Relaxed structures from a DFT study of B at the coincidence interface of Cu(111) with Al-terminated α-Al2O3(0001)

They can include metastable forms and reference structures, such as a clean host or a free molecule. Learned potentials proposed many of the starting structures, and made any amorphous part.

A slab (Al32BCu94O48), relaxed in r2SCAN with the first 29 atoms held:
175
Lattice="8.8491 2.1896 0 -6.3208 6.5688 0 0 0 36.88" pbc="T T F"
O 0.33 1.472 13.375
O -2.054 2.278 13.415
O 4.767 2.576 13.393
O 2.378 3.343 13.393
O -0.175 3.919 13.4
O -2.837 4.761 13.4
O 4.237 5.027 13.393
O -5.208 5.547 13.375
O 1.584 5.838 13.415
O -0.777 6.645 13.4
O -3.318 7.209 13.415
O 1.09 8.306 13.375
Al 1.89 1.812 13.943
Al 6.336 2.918 13.943
Al -1.263 5.108 13.944
Al 3.155 6.215 13.943
Cu -2.489 2.88 16.008
Cu 0.013 2.957 16.011
Cu -3.764 5.079 16.011
Cu 1.28 5.161 16.008
Cu -2.579 7.284 16.008
Cu -0.038 7.289 16.011
Cu 1.235 0.764 16.216
Cu 2.517 2.939 16.158
Cu 5.047 2.898 16.158
Cu 7.571 2.875 16.216
Cu 3.818 5.109 16.158
Cu 2.575 7.307 16.216
Cu -1.263 5.108 16.338
Al -3.159 3.284 6.499
Al 1.266 4.379 6.5
Al -6.319 6.568 6.499
Al -1.895 7.662 6.499
O -1.109 1.204 6.766
O 3.317 2.299 6.766
O 0.777 2.815 6.766
O -1.561 3.642 6.767
O 5.202 3.909 6.766
O -4.269 4.489 6.766
O 2.865 4.737 6.766
O 0.155 5.583 6.767
O -2.383 6.099 6.767
O -4.72 6.927 6.765
O 2.041 7.194 6.766
O -0.297 8.021 6.766
Al 1.898 1.824 7.717
Al 6.322 2.919 7.717
Al -1.263 5.108 7.719
Al 3.162 6.203 7.717
Al -0.631 2.554 7.954
Al 3.794 3.649 7.954
Al -3.791 5.838 7.954
Al 0.633 6.933 7.954
O 2.886 0.793 8.974
O 0.511 1.485 8.971
O 7.309 1.887 8.972
O 4.935 2.58 8.975
O 2.298 3.195 8.974
O -0.277 4.077 8.976
O 6.721 4.29 8.974
O -2.649 4.77 8.976
O 4.149 5.171 8.975
O 1.775 5.863 8.973
O -0.863 6.478 8.976
O 3.562 7.573 8.972
Al -3.159 3.284 9.878
Al 1.265 4.378 9.878
Al -6.319 6.568 9.872
Al -1.894 7.663 9.878
Al 1.899 1.825 10.302
Al 6.321 2.919 10.303
Al -1.263 5.109 10.305
Al 3.162 6.201 10.303
O -0.982 1.035 11.194
O 3.445 2.126 11.203
O 0.86 3.013 11.196
O -1.775 3.619 11.204
O 5.287 4.108 11.204
O -4.139 4.317 11.196
O 2.65 4.712 11.203
O 0.284 5.41 11.204
O -2.296 6.297 11.205
O -4.931 6.902 11.194
O 2.124 7.388 11.194
O -0.51 7.995 11.196
Al -0.633 2.554 12.204
Al 3.794 3.648 12.213
Al -3.79 5.84 12.204
Al 0.635 6.931 12.204
Al -6.319 6.568 12.437
Al 4.433 1.099 12.451
Al 1.267 4.37 12.451
Al 5.682 5.476 12.451
Cu -1.249 2.211 18.146
Cu -3.775 6.536 18.139
Cu 1.236 6.563 18.145
Cu 1.247 2.202 18.184
Cu 3.777 2.175 18.155
Cu 6.317 2.162 18.184
Cu -2.556 4.335 18.182
Cu 0.048 4.369 18.187
Cu 2.532 4.391 18.159
Cu 5.071 4.36 18.157
Cu -1.279 6.607 18.186
Cu 3.816 6.568 18.182
Cu 2.529 8.754 18.234
Cu 2.521 1.438 20.209
Cu -0.005 1.458 20.248
Cu 5.054 1.46 20.241
Cu -1.259 3.644 20.227
Cu 1.277 3.637 20.244
Cu 3.793 3.629 20.216
Cu 6.329 3.637 20.22
Cu -5.051 5.822 20.239
Cu -2.526 5.819 20.216
Cu -0.006 5.832 20.229
Cu 2.524 5.833 20.214
Cu 5.051 5.811 20.233
Cu 1.257 8.015 20.248
Cu 1.256 0.713 22.291
Cu -2.526 2.904 22.293
Cu -0.006 2.91 22.303
Cu 2.526 2.893 22.292
Cu 5.059 2.902 22.304
Cu 7.575 2.912 22.314
Cu -3.791 5.085 22.277
Cu -1.268 5.098 22.3
Cu 1.26 5.101 22.292
Cu 3.788 5.077 22.276
Cu -2.53 7.28 22.269
Cu -0.002 7.286 22.311
Cu 2.52 7.282 22.297
Cu 2.518 4.357 24.342
Cu -3.785 6.55 24.315
Cu 3.793 6.516 24.31
Cu -1.262 2.175 24.398
Cu 1.247 2.163 24.361
Cu 3.786 2.159 24.351
Cu 6.325 2.164 24.403
Cu -2.533 4.361 24.358
Cu -0.014 4.37 24.356
Cu 5.067 4.35 24.358
Cu -1.274 6.559 24.357
Cu 1.261 6.561 24.395
Cu 2.505 8.745 24.353
Cu -5.049 5.781 26.274
Cu 2.51 1.431 26.418
Cu 5.047 1.439 26.435
Cu -1.272 3.625 26.441
Cu 1.226 3.632 26.38
Cu 3.786 3.624 26.382
Cu -2.554 5.824 26.412
Cu -0.041 5.839 26.41
Cu 2.513 5.802 26.428
Cu 5.058 5.82 26.407
Cu 0.02 1.411 26.519
Cu 6.324 3.622 26.461
Cu 1.295 7.994 26.568
B -5.93 6.428 27.95
Cu 2.446 2.996 28.379
Cu 1.084 5.073 28.433
Cu 3.804 5.143 28.411
Cu -4.034 5.253 28.443
Cu -2.571 2.934 28.495
Cu -0.076 2.925 28.528
Cu 5.053 2.864 28.471
Cu -1.404 5.096 28.466
Cu -0.098 7.245 28.54
Cu -2.572 7.283 28.484
Cu 7.542 2.912 28.672
Cu 2.35 7.033 28.978
Cu 1.408 0.992 29.189
Cu 3.512 2.272 30.326
Cu 2.5 4.549 30.286
Cu 4.935 4.288 30.358

A slab (Al32BCu95O48), relaxed in r2SCAN with the first 29 atoms held:
176
Lattice="8.8491 2.1896 0 -6.3208 6.5688 0 0 0 36.88" pbc="T T F"
O 0.33 1.472 13.375
O -2.054 2.278 13.415
O 4.767 2.576 13.393
O 2.378 3.343 13.393
O -0.175 3.919 13.4
O -2.837 4.761 13.4
O 4.237 5.027 13.393
O -5.208 5.547 13.375
O 1.584 5.838 13.415
O -0.777 6.645 13.4
O -3.318 7.209 13.415
O 1.09 8.306 13.375
Al 1.89 1.812 13.943
Al 6.336 2.918 13.943
Al -1.263 5.108 13.944
Al 3.155 6.215 13.943
Cu -2.489 2.88 16.008
Cu 0.013 2.957 16.011
Cu -3.764 5.079 16.011
Cu 1.28 5.161 16.008
Cu -2.579 7.284 16.008
Cu -0.038 7.289 16.011
Cu 1.235 0.764 16.216
Cu 2.517 2.939 16.158
Cu 5.047 2.898 16.158
Cu 7.571 2.875 16.216
Cu 3.818 5.109 16.158
Cu 2.575 7.307 16.216
Cu -1.263 5.108 16.338
Al -3.159 3.283 6.5
Al 1.266 4.379 6.499
Al -6.319 6.568 6.501
Al -1.895 7.663 6.499
O -1.109 1.205 6.765
O 3.316 2.3 6.766
O 0.777 2.816 6.766
O -1.56 3.643 6.767
O 5.201 3.909 6.766
O -4.268 4.489 6.766
O 2.865 4.737 6.766
O 0.155 5.583 6.767
O -2.383 6.099 6.767
O -4.72 6.927 6.765
O 2.041 7.193 6.765
O -0.297 8.021 6.766
Al 1.898 1.824 7.717
Al 6.322 2.918 7.717
Al -1.263 5.108 7.72
Al 3.162 6.203 7.717
Al -0.631 2.554 7.954
Al 3.794 3.649 7.954
Al -3.791 5.838 7.954
Al 0.633 6.933 7.954
O 2.886 0.793 8.974
O 0.511 1.485 8.971
O 7.309 1.888 8.971
O 4.935 2.58 8.975
O 2.298 3.195 8.975
O -0.277 4.077 8.976
O 6.721 4.29 8.974
O -2.649 4.77 8.976
O 4.149 5.171 8.975
O 1.775 5.863 8.974
O -0.863 6.478 8.976
O 3.562 7.573 8.971
Al -3.159 3.284 9.878
Al 1.265 4.378 9.878
Al -6.319 6.568 9.872
Al -1.894 7.663 9.878
Al 1.899 1.825 10.302
Al 6.321 2.919 10.303
Al -1.263 5.108 10.305
Al 3.162 6.201 10.303
O -0.982 1.035 11.194
O 3.445 2.126 11.203
O 0.86 3.013 11.195
O -1.775 3.619 11.204
O 5.287 4.107 11.203
O -4.139 4.317 11.196
O 2.65 4.712 11.203
O 0.284 5.41 11.204
O -2.296 6.297 11.204
O -4.931 6.902 11.194
O 2.124 7.388 11.194
O -0.509 7.995 11.195
Al -0.633 2.554 12.204
Al 3.794 3.648 12.213
Al -3.79 5.84 12.204
Al 0.635 6.931 12.204
Al -6.319 6.568 12.437
Al 4.433 1.1 12.451
Al 1.267 4.37 12.451
Al 5.683 5.476 12.451
Cu -1.25 2.21 18.141
Cu -3.776 6.537 18.144
Cu 1.233 6.56 18.141
Cu 1.247 2.201 18.183
Cu 3.776 2.177 18.158
Cu 6.313 2.16 18.183
Cu -2.559 4.336 18.183
Cu 0.047 4.367 18.183
Cu 2.532 4.39 18.159
Cu 5.069 4.363 18.16
Cu -1.283 6.606 18.19
Cu 3.814 6.568 18.186
Cu 2.528 8.753 18.234
Cu 2.52 1.438 20.213
Cu -0.004 1.453 20.244
Cu 5.044 1.458 20.243
Cu -1.261 3.641 20.221
Cu 1.274 3.635 20.236
Cu 3.79 3.637 20.22
Cu 6.327 3.636 20.21
Cu -5.051 5.822 20.248
Cu -2.532 5.817 20.232
Cu -0.011 5.826 20.227
Cu 2.519 5.835 20.215
Cu 5.048 5.817 20.244
Cu 1.253 8.009 20.241
Cu 1.259 0.71 22.303
Cu -2.53 2.905 22.283
Cu -0.002 2.908 22.292
Cu 2.527 2.899 22.289
Cu 5.051 2.91 22.29
Cu 7.577 2.902 22.293
Cu -3.798 5.09 22.316
Cu -1.272 5.088 22.306
Cu 1.254 5.091 22.282
Cu 3.779 5.097 22.288
Cu -2.542 7.275 22.292
Cu -0.015 7.277 22.295
Cu 2.519 7.28 22.302
Cu -1.269 2.176 24.342
Cu 3.782 2.162 24.349
Cu 6.304 2.164 24.342
Cu 2.516 4.359 24.342
Cu 5.044 4.372 24.339
Cu 1.26 2.167 24.354
Cu -2.54 4.358 24.379
Cu -0.009 4.356 24.365
Cu -3.811 6.549 24.391
Cu -1.286 6.543 24.37
Cu 1.246 6.534 24.35
Cu 3.779 6.552 24.38
Cu 2.514 8.734 24.365
Cu -0.003 1.443 26.401
Cu 5.037 1.428 26.418
Cu -1.274 3.626 26.433
Cu 1.255 3.625 26.409
Cu 3.784 3.628 26.381
Cu 6.314 3.628 26.364
Cu -2.557 5.828 26.449
Cu -0.025 5.808 26.43
Cu 2.517 5.804 26.419
Cu 5.053 5.814 26.44
Cu 1.238 7.96 26.385
Cu 2.508 1.437 26.455
Cu -5.088 5.822 26.468
Cu 7.578 2.792 28.341
Cu 2.543 2.935 28.439
Cu 5.078 2.902 28.391
Cu -2.52 2.898 28.51
Cu -0.028 2.953 28.502
Cu -3.802 5.088 28.484
Cu -1.303 5.108 28.474
Cu 1.215 5.118 28.463
Cu 3.825 5.109 28.477
Cu 2.507 7.214 28.523
Cu -2.574 7.282 28.549
Cu -0.059 7.268 28.515
Cu 1.199 0.673 28.599
B -0.366 1.453 29.869
Cu 6.486 3.351 30.331
Cu 1.362 2.289 30.447
Cu 3.928 2.461 30.389
Cu 2.513 4.434 30.364

A slab (Al32BCu95O48), relaxed in r2SCAN with the first 29 atoms held:
176
Lattice="8.8491 2.1896 0 -6.3208 6.5688 0 0 0 36.88" pbc="T T F"
O 0.33 1.472 13.375
O -2.054 2.278 13.415
O 4.767 2.576 13.393
O 2.378 3.343 13.393
O -0.175 3.919 13.4
O -2.837 4.761 13.4
O 4.237 5.027 13.393
O -5.208 5.547 13.375
O 1.584 5.838 13.415
O -0.777 6.645 13.4
O -3.318 7.209 13.415
O 1.09 8.306 13.375
Al 1.89 1.812 13.943
Al 6.336 2.918 13.943
Al -1.263 5.108 13.944
Al 3.155 6.215 13.943
Cu -2.489 2.88 16.008
Cu 0.013 2.957 16.011
Cu -3.764 5.079 16.011
Cu 1.28 5.161 16.008
Cu -2.579 7.284 16.008
Cu -0.038 7.289 16.011
Cu 1.235 0.764 16.216
Cu 2.517 2.939 16.158
Cu 5.047 2.898 16.158
Cu 7.571 2.875 16.216
Cu 3.818 5.109 16.158
Cu 2.575 7.307 16.216
Cu -1.263 5.108 16.338
Al -3.159 3.284 6.5
Al 1.266 4.379 6.501
Al -6.319 6.568 6.5
Al -1.895 7.662 6.5
O -1.109 1.205 6.766
O 3.316 2.3 6.766
O 0.777 2.815 6.766
O -1.56 3.642 6.768
O 5.201 3.909 6.766
O -4.269 4.489 6.766
O 2.865 4.737 6.766
O 0.155 5.583 6.767
O -2.383 6.099 6.767
O -4.72 6.927 6.766
O 2.041 7.194 6.766
O -0.297 8.021 6.767
Al 1.898 1.824 7.718
Al 6.322 2.919 7.718
Al -1.263 5.108 7.72
Al 3.162 6.203 7.718
Al -0.631 2.554 7.954
Al 3.794 3.649 7.954
Al -3.791 5.838 7.954
Al 0.633 6.933 7.954
O 2.886 0.793 8.974
O 0.511 1.485 8.972
O 7.309 1.887 8.972
O 4.935 2.58 8.975
O 2.298 3.195 8.975
O -0.276 4.077 8.976
O 6.721 4.29 8.975
O -2.649 4.77 8.976
O 4.149 5.171 8.975
O 1.775 5.863 8.974
O -0.863 6.478 8.976
O 3.562 7.573 8.972
Al -3.159 3.284 9.879
Al 1.265 4.378 9.879
Al -6.319 6.568 9.873
Al -1.894 7.663 9.879
Al 1.899 1.825 10.303
Al 6.321 2.919 10.303
Al -1.263 5.109 10.305
Al 3.163 6.201 10.303
O -0.982 1.035 11.194
O 3.445 2.126 11.203
O 0.86 3.013 11.196
O -1.775 3.619 11.205
O 5.287 4.108 11.204
O -4.139 4.317 11.196
O 2.65 4.712 11.204
O 0.284 5.41 11.205
O -2.296 6.297 11.205
O -4.931 6.902 11.194
O 2.124 7.388 11.194
O -0.51 7.995 11.196
Al -0.633 2.554 12.204
Al 3.794 3.648 12.213
Al -3.79 5.84 12.204
Al 0.634 6.931 12.204
Al -6.319 6.568 12.437
Al 4.432 1.099 12.451
Al 1.266 4.37 12.451
Al 5.683 5.477 12.451
Cu -1.248 2.212 18.144
Cu -3.773 6.539 18.145
Cu 1.237 6.563 18.143
Cu 1.25 2.203 18.187
Cu 3.778 2.179 18.155
Cu 6.317 2.161 18.185
Cu -2.557 4.337 18.183
Cu 0.048 4.367 18.185
Cu 2.532 4.393 18.158
Cu 5.072 4.363 18.161
Cu -1.279 6.607 18.186
Cu 3.817 6.571 18.184
Cu 2.53 8.755 18.235
Cu 2.526 1.44 20.217
Cu 0 1.458 20.25
Cu 5.047 1.46 20.238
Cu -1.259 3.643 20.225
Cu 1.278 3.64 20.244
Cu 3.791 3.638 20.219
Cu 6.333 3.637 20.217
Cu -5.048 5.825 20.245
Cu -2.523 5.819 20.225
Cu -0.005 5.83 20.225
Cu 2.525 5.839 20.213
Cu 5.055 5.818 20.241
Cu 1.26 8.013 20.246
Cu 1.266 0.716 22.307
Cu -2.522 2.905 22.292
Cu 0.002 2.913 22.302
Cu 2.53 2.901 22.295
Cu 5.054 2.911 22.287
Cu 7.585 2.905 22.307
Cu -3.785 5.094 22.297
Cu -1.261 5.095 22.306
Cu 1.264 5.105 22.286
Cu 3.786 5.099 22.285
Cu -2.532 7.277 22.29
Cu -0.013 7.286 22.29
Cu 2.528 7.289 22.306
Cu 3.789 2.16 24.344
Cu 2.523 4.364 24.342
Cu 5.052 4.364 24.34
Cu 1.24 6.567 24.347
Cu -1.256 2.17 24.369
Cu 1.259 2.176 24.374
Cu 6.307 2.175 24.355
Cu -2.52 4.361 24.365
Cu 0.014 4.37 24.37
Cu -3.791 6.544 24.376
Cu -1.274 6.546 24.376
Cu 3.797 6.562 24.353
Cu 2.533 8.746 24.384
Cu 2.523 1.426 26.419
Cu 5.044 1.428 26.424
Cu -1.235 3.627 26.411
Cu 1.276 3.642 26.448
Cu 3.79 3.603 26.375
Cu 6.313 3.633 26.412
Cu 0 5.827 26.449
Cu 2.498 5.845 26.352
Cu 5.063 5.824 26.391
Cu 1.244 8.033 26.413
Cu 0.011 1.436 26.47
Cu -5.039 5.813 26.471
Cu -2.543 5.788 26.464
Cu 3.729 5.086 28.295
Cu -2.461 2.951 28.435
Cu 2.466 7.34 28.436
Cu 5.037 2.835 28.48
Cu 0.021 2.895 28.517
Cu 2.499 2.897 28.46
Cu 7.582 2.911 28.517
Cu -1.225 5.092 28.487
Cu 1.276 5.12 28.542
Cu -2.522 7.208 28.465
Cu 0 7.283 28.504
Cu 1.275 0.68 28.558
Cu -3.803 5.021 28.738
B 5.016 5.347 29.916
Cu 2.726 1.546 30.365
Cu 3.745 3.787 30.402
Cu 6.208 3.797 30.395
Cu 3.292 6.23 30.361

A slab (Al32BCu95O48), relaxed in r2SCAN with the first 29 atoms held:
176
Lattice="8.8491 2.1896 0 -6.3208 6.5688 0 0 0 36.88" pbc="T T F"
O 0.33 1.472 13.375
O -2.054 2.278 13.415
O 4.767 2.576 13.393
O 2.378 3.343 13.393
O -0.175 3.919 13.4
O -2.837 4.761 13.4
O 4.237 5.027 13.393
O -5.208 5.547 13.375
O 1.584 5.838 13.415
O -0.777 6.645 13.4
O -3.318 7.209 13.415
O 1.09 8.306 13.375
Al 1.89 1.812 13.943
Al 6.336 2.918 13.943
Al -1.263 5.108 13.944
Al 3.155 6.215 13.943
Cu -2.489 2.88 16.008
Cu 0.013 2.957 16.011
Cu -3.764 5.079 16.011
Cu 1.28 5.161 16.008
Cu -2.579 7.284 16.008
Cu -0.038 7.289 16.011
Cu 1.235 0.764 16.216
Cu 2.517 2.939 16.158
Cu 5.047 2.898 16.158
Cu 7.571 2.875 16.216
Cu 3.818 5.109 16.158
Cu 2.575 7.307 16.216
Cu -1.263 5.108 16.338
Al -3.159 3.283 6.5
Al 1.265 4.379 6.5
Al -6.319 6.568 6.5
Al -1.895 7.663 6.5
O -1.109 1.205 6.765
O 3.316 2.299 6.766
O 0.777 2.815 6.766
O -1.56 3.643 6.767
O 5.201 3.91 6.766
O -4.268 4.488 6.766
O 2.864 4.737 6.766
O 0.155 5.584 6.767
O -2.383 6.099 6.767
O -4.721 6.927 6.766
O 2.041 7.194 6.765
O -0.297 8.021 6.766
Al 1.898 1.824 7.717
Al 6.322 2.919 7.717
Al -1.263 5.108 7.72
Al 3.162 6.203 7.717
Al -0.631 2.554 7.954
Al 3.794 3.649 7.954
Al -3.791 5.838 7.954
Al 0.633 6.933 7.954
O 2.886 0.793 8.974
O 0.511 1.485 8.971
O 7.309 1.888 8.971
O 4.935 2.58 8.974
O 2.298 3.195 8.974
O -0.276 4.077 8.975
O 6.721 4.29 8.973
O -2.649 4.77 8.976
O 4.149 5.171 8.974
O 1.775 5.863 8.974
O -0.863 6.478 8.976
O 3.561 7.573 8.971
Al -3.159 3.284 9.878
Al 1.265 4.378 9.879
Al -6.319 6.568 9.873
Al -1.894 7.663 9.879
Al 1.899 1.825 10.303
Al 6.32 2.919 10.303
Al -1.263 5.108 10.305
Al 3.162 6.201 10.303
O -0.982 1.035 11.193
O 3.445 2.126 11.203
O 0.86 3.013 11.195
O -1.775 3.618 11.204
O 5.287 4.108 11.203
O -4.139 4.317 11.195
O 2.65 4.712 11.203
O 0.284 5.409 11.204
O -2.297 6.297 11.204
O -4.931 6.902 11.193
O 2.124 7.388 11.193
O -0.51 7.995 11.195
Al -0.633 2.554 12.204
Al 3.794 3.649 12.213
Al -3.79 5.84 12.204
Al 0.634 6.931 12.204
Al -6.319 6.568 12.437
Al 4.433 1.099 12.451
Al 1.267 4.37 12.451
Al 5.682 5.476 12.451
Cu -1.242 2.211 18.143
Cu -3.769 6.537 18.139
Cu 1.242 6.559 18.145
Cu 1.255 2.201 18.184
Cu 3.785 2.176 18.159
Cu 6.323 2.16 18.185
Cu -2.55 4.333 18.184
Cu 0.053 4.367 18.188
Cu 2.539 4.389 18.16
Cu 5.076 4.36 18.159
Cu -6.314 6.562 18.234
Cu -1.273 6.606 18.187
Cu 3.822 6.569 18.182
Cu 2.536 1.435 20.211
Cu 0.01 1.454 20.244
Cu 5.064 1.453 20.244
Cu -1.248 3.641 20.227
Cu 1.289 3.635 20.244
Cu 3.804 3.632 20.221
Cu 6.344 3.634 20.213
Cu -5.038 5.819 20.243
Cu -2.516 5.815 20.22
Cu 0.004 5.828 20.232
Cu 2.535 5.831 20.215
Cu 5.06 5.811 20.236
Cu 1.268 8.006 20.246
Cu 1.277 0.711 22.293
Cu -2.515 2.901 22.283
Cu 0.014 2.909 22.297
Cu 2.548 2.894 22.29
Cu 5.077 2.902 22.289
Cu 7.599 2.901 22.302
Cu -3.777 5.082 22.291
Cu -1.253 5.091 22.308
Cu 1.277 5.098 22.294
Cu 3.8 5.087 22.289
Cu -2.516 7.271 22.283
Cu 0.012 7.277 22.315
Cu 2.539 7.278 22.303
Cu 1.278 2.169 24.343
Cu 3.819 2.155 24.34
Cu 5.071 4.351 24.341
Cu -3.776 6.531 24.343
Cu -1.258 2.175 24.351
Cu 6.339 2.162 24.38
Cu -2.517 4.35 24.365
Cu 0.017 4.362 24.371
Cu 2.537 4.354 24.353
Cu -1.25 6.542 24.379
Cu 1.282 6.547 24.392
Cu 3.803 6.535 24.356
Cu 2.541 8.735 24.365
Cu 2.546 1.418 26.363
Cu 5.069 1.416 26.439
Cu -0.013 1.458 26.388
Cu -1.246 3.627 26.433
Cu 1.28 3.623 26.421
Cu 3.812 3.608 26.381
Cu 6.328 3.618 26.42
Cu -5.037 5.79 26.399
Cu -2.513 5.799 26.432
Cu 5.072 5.799 26.41
Cu 0.038 5.81 26.45
Cu 2.552 5.809 26.456
Cu 1.299 8.005 26.47
Cu 1.196 0.732 28.341
Cu 2.542 2.842 28.392
Cu 3.835 5.02 28.439
Cu 5.08 2.821 28.477
Cu -2.458 2.888 28.469
Cu 0.042 2.918 28.517
Cu 7.561 2.914 28.524
Cu -3.709 5.046 28.501
Cu -1.208 5.074 28.476
Cu 1.309 5.091 28.549
Cu -2.512 7.232 28.51
Cu 0.026 7.25 28.486
Cu 2.551 7.317 28.601
B -4.833 6.089 29.866
Cu 2.229 1.398 30.331
Cu 2.724 4.064 30.389
Cu 5.141 4.291 30.366
Cu 3.868 6.366 30.447

A slab (Al32Cu95O48), relaxed in r2SCAN with the first 29 atoms held:
175
Lattice="8.8491 2.1896 0 -6.3208 6.5688 0 0 0 36.88" pbc="T T F"
O 0.33 1.472 13.375
O -2.054 2.278 13.415
O 4.767 2.576 13.393
O 2.378 3.343 13.393
O -0.175 3.919 13.4
O -2.837 4.761 13.4
O 4.237 5.027 13.393
O -5.208 5.547 13.375
O 1.584 5.838 13.415
O -0.777 6.645 13.4
O -3.318 7.209 13.415
O 1.09 8.306 13.375
Al 1.89 1.812 13.943
Al 6.336 2.918 13.943
Al -1.263 5.108 13.944
Al 3.155 6.215 13.943
Cu -2.489 2.88 16.008
Cu 0.013 2.957 16.011
Cu -3.764 5.079 16.011
Cu 1.28 5.161 16.008
Cu -2.579 7.284 16.008
Cu -0.038 7.289 16.011
Cu 1.235 0.764 16.216
Cu 2.517 2.939 16.158
Cu 5.047 2.898 16.158
Cu 7.571 2.875 16.216
Cu 3.818 5.109 16.158
Cu 2.575 7.307 16.216
Cu -1.263 5.108 16.338
Al -3.159 3.284 6.5
Al 1.266 4.379 6.5
Al -6.319 6.568 6.5
Al -1.895 7.663 6.5
O -1.109 1.205 6.766
O 3.316 2.3 6.766
O 0.777 2.815 6.766
O -1.56 3.643 6.767
O 5.201 3.909 6.766
O -4.268 4.489 6.766
O 2.864 4.737 6.766
O 0.155 5.583 6.767
O -2.383 6.099 6.767
O -4.721 6.927 6.766
O 2.041 7.194 6.766
O -0.297 8.021 6.766
Al 1.898 1.824 7.718
Al 6.322 2.919 7.718
Al -1.263 5.108 7.72
Al 3.162 6.203 7.717
Al -0.631 2.554 7.954
Al 3.794 3.649 7.954
Al -3.791 5.838 7.954
Al 0.633 6.933 7.954
O 2.886 0.793 8.974
O 0.511 1.485 8.972
O 7.309 1.888 8.972
O 4.935 2.58 8.975
O 2.298 3.195 8.975
O -0.276 4.077 8.976
O 6.721 4.29 8.974
O -2.649 4.77 8.976
O 4.149 5.171 8.975
O 1.775 5.863 8.974
O -0.863 6.478 8.976
O 3.561 7.573 8.972
Al -3.159 3.284 9.879
Al 1.265 4.378 9.879
Al -6.319 6.568 9.873
Al -1.894 7.663 9.879
Al 1.899 1.825 10.303
Al 6.32 2.919 10.303
Al -1.263 5.108 10.305
Al 3.162 6.201 10.303
O -0.982 1.035 11.194
O 3.445 2.126 11.203
O 0.86 3.013 11.196
O -1.775 3.619 11.204
O 5.287 4.108 11.203
O -4.139 4.317 11.196
O 2.65 4.712 11.203
O 0.284 5.409 11.204
O -2.297 6.297 11.204
O -4.931 6.902 11.194
O 2.124 7.388 11.194
O -0.51 7.995 11.196
Al -0.633 2.554 12.204
Al 3.794 3.649 12.213
Al -3.79 5.84 12.204
Al 0.634 6.931 12.204
Al -6.319 6.568 12.437
Al 4.432 1.099 12.451
Al 1.267 4.37 12.451
Al 5.682 5.476 12.451
Cu -1.25 2.213 18.145
Cu -3.776 6.54 18.142
Cu 1.235 6.564 18.143
Cu 1.247 2.203 18.186
Cu 3.776 2.179 18.158
Cu 6.315 2.164 18.185
Cu -2.558 4.338 18.184
Cu 0.046 4.369 18.185
Cu 2.531 4.394 18.158
Cu 5.07 4.364 18.16
Cu -1.282 6.609 18.186
Cu 3.816 6.571 18.184
Cu 2.528 8.756 18.236
Cu 2.52 1.441 20.212
Cu 5.046 1.461 20.244
Cu -1.262 3.647 20.225
Cu 1.273 3.642 20.242
Cu 3.788 3.64 20.218
Cu 6.329 3.64 20.217
Cu -5.051 5.827 20.244
Cu -2.53 5.823 20.223
Cu -0.01 5.834 20.224
Cu 2.521 5.84 20.213
Cu 5.049 5.816 20.24
Cu 1.254 8.016 20.247
Cu -0.005 1.459 20.251
Cu 1.256 0.718 22.303
Cu -2.529 2.906 22.293
Cu -0.009 2.917 22.301
Cu 2.522 2.902 22.287
Cu 5.05 2.915 22.29
Cu 7.576 2.91 22.312
Cu -3.794 5.092 22.293
Cu -1.272 5.101 22.303
Cu 1.253 5.108 22.284
Cu 3.78 5.098 22.286
Cu -2.541 7.283 22.288
Cu -0.014 7.288 22.304
Cu 2.519 7.291 22.302
Cu 3.78 2.174 24.343
Cu 2.51 4.369 24.334
Cu 5.047 4.37 24.348
Cu -1.269 2.176 24.381
Cu 1.245 2.18 24.357
Cu 6.3 2.18 24.368
Cu -2.533 4.364 24.364
Cu -0.01 4.378 24.363
Cu -3.804 6.542 24.356
Cu -1.285 6.56 24.373
Cu 1.248 6.565 24.366
Cu 3.781 6.558 24.351
Cu 2.519 8.751 24.382
Cu 2.506 1.416 26.377
Cu 5.022 1.448 26.435
Cu -1.259 3.631 26.431
Cu 1.242 3.646 26.405
Cu 3.78 3.632 26.379
Cu 6.296 3.633 26.429
Cu -5.066 5.815 26.441
Cu -2.548 5.805 26.44
Cu -0.012 5.835 26.435
Cu 2.509 5.825 26.397
Cu 5.049 5.831 26.405
Cu 1.237 8.031 26.426
Cu -0.004 1.442 26.476
Cu 2.486 2.866 28.338
Cu 3.78 5.095 28.389
Cu 2.461 7.324 28.446
Cu -2.488 2.916 28.451
Cu 0.013 2.908 28.535
Cu 5.027 2.872 28.522
Cu 7.541 2.92 28.516
Cu -1.262 5.088 28.477
Cu 1.247 5.114 28.519
Cu -2.541 7.24 28.476
Cu -0.03 7.284 28.475
Cu 1.236 0.673 28.555
Cu -3.802 5.086 28.562
Cu 2.595 1.671 30.326
Cu 2.661 4.124 30.339
Cu 5.052 4.491 30.343
Cu 3.551 6.415 30.351
